DFT results

Crystal & Space group & Case & Theory & Remark & Result \\
\hline
monoclinic ZnSiO₃ pyroxene(100) & - & top layer half a layer of Zn, then 2 O & DFT (r2SCAN) & - & mean specific surface energy 0.98 J/m²; occupied surface-state energy referenced to the valence band top 0.15 eV; empty surface state depth below E_C 0.21 eV; mean tensile surface stress τ (in-plane average) -1.3 N/m \\
orthorhombic Si₂N₂O & - & Tiᵢ diffusion, charge state +2, unpaired electrons: 2 & RPA+ on r²SCAN's orbitals & this method missed its lab check & [0 0 1] migration barrier 0.95 eV \\
CaCdSn2Se4 & P2/m & Li on Ca's site, in the growth that favours it most & r²SCAN+rVV10 with HSE06 band edges & - & formation energy with the Fermi level at midgap -0.11 eV \\
calcium iridium boride (Ca₂Ir₅B₄) & Fmmm & (111) facet, top layer half a layer of Ir, then Ca & DFT (r2SCAN) & - & azimuthally averaged tensile surface stress 1.4 N/m \\